First-principles data

| crystal | space group | system | theory | surface energy σ [J m⁻²] |
|---|---|---|---|---|
| Lu2ZrO5 | #2 | (120) surface plane | r²SCAN | 1.0 |